DFT results

Crystal & Case & Theory & Remark & log10(A / s⁻¹) for the reaction from the adsorbed state at 250 °C & lg(k/s⁻¹) for the reaction starting from the adsorbed state, 250 °C \\
\hline
a-HfO2 with an OH site density of 6.7 sites/nm² & reaction C5H13O2Si* + H2O → C5H14O3Si + H* at a full inhibitor layer of trimethoxy(propyl)silane (bound by Si(nPr)(OMe)3 + H* → SiC5H13O2* + CH4O; 2.5 per nm²), 1.19 nm² cell, gas at 10 Pa & transition-state theory on r2SCAN+rVV10 & this method missed its lab check on layers' densities and losses; a higher saddle may lie on the way; one patch of a glass that a learned potential made; with estimated vibrations & 11.9 & -1.2 \\
bare ruthenium(0001) & reaction Ru(cymene)(chd) → Ru(cymene)* + chd* (Ru(cymene)(chd) = (1,3-cyclohexadiene)(p-cymene)ruthenium) at a full inhibitor layer of butanethiol (bound by BuSH → C4H9S* + ½ H2; 5.7 per nm²), 1.57 nm² cell, gas at 10 Pa & transition-state theory on r2SCAN+rVV10 & not checked against measurements; a surface atom is drawn up, over an unknown barrier; from a constrained structure, not a true saddle; its electronic state is in doubt; with estimated vibrations & 12.3 & -70.0 \\
bare copper(111) & reaction Hf(NMe2)4 → Hf(NMe2)3* + NMe2* (Hf(NMe2)4 = tetrakis(dimethylamido)hafnium) at a full inhibitor layer of pyridine (bound by pyridine → C5H4N* + ½ H2; 4.7 per nm²), 1.48 nm² cell, gas at 10 Pa & transition-state theory on r2SCAN+rVV10 & not checked against measurements; from a constrained structure, not a true saddle; the inhibitors move aside, over an unknown barrier; with estimated vibrations & 9.9 & -31.4 \\
bare molybdenum(110) & reaction Ru(tmm)(CO)3 → C7H5O3Ru* + H* (by C-H scission; Ru(tmm)(CO)3 = tricarbonyl(trimethylenemethane)ruthenium) at a full inhibitor layer of (dimethylamino)trimethylsilane (bound by SiMe3(NMe2) → SiC5H14N* + ½ H2; 2.0 per nm²), 1.54 nm² cell, gas at 10 Pa & transition-state theory on r2SCAN+rVV10 & not checked against measurements; from a constrained structure, not a true saddle; its electronic state is in doubt; the top may be a constrained point on the way into the layer; with estimated vibrations & 12.1 & 7.3 \\